Simulation summary

Compound & System & Theory & Remark & Result \\
\hline
CCH2CH2CCCHCHC* dissociation to CCHCH2CCCHCHC* + H* at the (0001) surface of ruthenium & - & harmonic transition-state theory on RPBE//rev-vdW-DF2 & - & log10 of the forward rate constant in s⁻¹ (200 °C) 6.9; log10 of the forward rate constant in s⁻¹ (300 °C) 8.0; log10 of the forward rate constant in s⁻¹ (400 °C) 8.7; log10 of the backward rate constant in s⁻¹ (300 °C, per site at unit coverages) 7.2 \\
AlI2* dissociation to AlI* + I* at the (321) surface of molybdenum & - & harmonic transition-state theory on rev-vdW-DF2 & this method missed its lab check on barriers; a bond is so stretched that an adsorbate may be little more than its pieces; no saddle, as the path falls straight to the products & log10 of the forward rate constant in s⁻¹ (200 °C) 12.6; log10 of the forward rate constant in s⁻¹ (300 °C) 12.5; log10 of the forward rate constant in s⁻¹ (400 °C) 12.4 \\
the reaction SiH2OC(CH3)(CHC(CH3)(O))* → acac* + SiH2* on Ir(211) & acac: acetylacetonate & harmonic transition-state theory on RPBE//rev-vdW-DF2 & a pose with a barely broken bond is lower; the saddle has no imaginary mode on a rigid slab; the barrier may be too low, as DFT didn't follow the whole path & log10 of the forward rate constant in s⁻¹ (200 °C) 5.7; log10 of the forward rate constant in s⁻¹ (300 °C) 7.0; log10 of the forward rate constant in s⁻¹ (400 °C) 7.8 \\